DFT results

Calculations on the Se(3d5/2) photoemission peak of As2Bi4Se3 (P-3m1) with HSE yield a binding energy below the valence band edge of 52.48 eV.

With r²SCAN, we obtain for La3CuGeS7 (P63) (at 600 K) a lattice thermal conductivity along the a axis within a single 100 nm grain of 0.88 W/m·K, a lattice thermal conductivity κL of an individual 100 nm crystallite along the b axis of 0.88 W/m·K and a phonon thermal conductivity in the c direction inside one 100 nm grain of 1.2 W/m·K.

Calculations on SnSb2O6 (P-31m) with r²SCAN yield a frequency of the strongest IR mode of 533 1/cm, an integrated intensity of the strongest infrared absorption band of 2032 km/mol, a total infrared intensity of 7379 km/mol and a highest LO frequency of the IR-active modes of 664 1/cm.

Calculations on Sr4CoRe2O12 (R-3m) with r²SCAN+U yield an E_f of -2.55 eV atom⁻¹.